According to MGGAC, a Be atom occupying a Li lattice site in orthorhombic LiB6C (#38) (substituted fraction x = 1/8) (remark: doubtful: the moment doesn't fit the electron count, so bands are partly filled on this k-mesh) has a total spin moment per cell of 0.757 μ_B and a maximum spin magnetic moment on a single atom of 0.118 μ_B.
According to DFT-LDA, a freestanding sheet of monoclinic RhTeBr (#12) (number of layers: 3) has an ionization energy of 5.31 eV.
According to OFR2, tetragonal Sr4Ti2MoRuO12 (#139) has a conduction-band effective mass of 0.74 mₑ.
According to vdW-DF-C09, MgLaNi2Ga2 (P-3m1) (remark: doubtful: it includes the strain energy of another functional's geometry) has a ΔE_f of -0.45 eV per atom.
According to GAM, a neutral Bi vacancy (6-fold site) in Bi4As3 (R-3m) (28-atom cell, Bi-rich) (remark: doubtful: it includes the strain energy of another functional's geometry) has a defect formation enthalpy ΔH_f of -0.80 eV.
At the GGA-PBEsol level, tetragonal Fe2AgAl3(110) (#123) (8.1 Å thick layer) shows a WF of 4.72 eV.
At the GGA-PBEsol level, monoclinic BaBiBO4 (#12) shows a K_0 of 52 GPa.
At the r²SCAN level, tetragonal MgHf2Ga9 (#123) shows a unit-cell edge length a of 4.059 angstrom and a unit cell dimension c of 12.43 angstrom.
At the GGA-PBEsol level, orthorhombic PuNiC2(010) (#38) (9.0 Å thick layer) shows a specific surface energy of 2.31 J m⁻².
According to r²SCAN, a Mn atom occupying a Co lattice site in hexagonal PdCoGe (#189) (substituted fraction x = 1/9) (remark: not the ground state) has a maximum spin magnetic moment on a single atom of 4.139 μ_B.
According to GGA-PBEsol, trigonal Na3MoCl6 (#163) has a calculated widest gap in the density of states around E_F of 1.480 eV and a calculated energy gap between occupied and unoccupied states of 1.480 eV.
At the r²SCAN level, an As atom occupying a Bi lattice site in monoclinic YBiO3 (#15) (substituted fraction x = 1/8) shows a unit-cell edge length a of 10.42 angstrom, a unit-cell parameter b of 6.224 angstrom, a unit cell dimension c of 10.64 angstrom, an average distance from the dopant site to its 3 nearest neighbors of 1.808 angstrom and a lattice volume change on a per-atom basis of -0.007 %.
At the HSE06+D3 level, monoclinic ordered Si0.5Ge0.5SSe (#4) shows a cell volume per atom of 27.0 Å³/atom.
According to HISS, orthorhombic Ba6Au2Al (#69) has a calculated bandgap of 0.00 eV.
At the SOGGA11-X level, monoclinic ordered Hg0.25Zn0.75S (#6) shows a calculated widest gap in the density of states around E_F of 4.088 eV and a calculated energy gap between occupied and unoccupied states of 4.088 eV.
At the PET-OMat-S (machine-learned potential) level, an Au atom occupying a Pt lattice site (next to 8 Ni and 4 Pt) in orthorhombic Pt3Ni5 (#65) (substituted fraction x = 1/12) shows a substitutional energy of 0.52 eV.
According to HSE, Sc6In2O (Fm-3m) (remark: doubtful: it includes the strain energy of another functional's geometry) has a ΔE_f of -0.98 eV per atom.
According to optB86b-vdW, hexagonal Y3RhGa3Sn2(10-10) (#189) (18.6 Å thick layer) has a density of electronic states g(E) within roughly 0.2 eV on either side of the Fermi level of 0.401 states/eV per atom.
At the GGA-PBEsol level, Au2AgZn (R-3m) shows an elastic tensor component C13 of 116.1 GPa, an elastic tensor component C33 of 216.8 GPa, an elastic tensor component C44 of 33.29 GPa, a VRH Poisson's ratio of 0.410, an isotropic aggregate V_P of 3.491 km/s and a polycrystalline shear wave velocity of 1.366 km/s.
According to rev-vdW-DF2, the (001) surface of WHg2TlF6 (Immm) (9.7 Å film) (remark: doubtful: it includes the strain energy of another functional's geometry) has a specific surface energy of 0.14 J m⁻².
According to vdW-DF-cx, a Mg atom occupying a Sn lattice site in A15 Nb3Sn (substituted fraction x = 1/8) has a density of electronic states g(E) within roughly 0.4 eV on either side of the Fermi level of 1.170 states/eV per atom.
At the GGA-PBEsol level, a (110) film of Y2NiZn (about 10 Å thick, with Lu for the outermost Y) shows a WF of 3.48 eV.
At the TM level, monoclinic Cu4Al(100) (#11) (8.4 Å thick layer) shows a WF of 4.30 eV.
At the HSEsol level, a freestanding sheet of monoclinic AgCrO3F (#12) (number of layers: 2) shows a calculated lowest direct band-gap energy E_dir of 3.296 eV.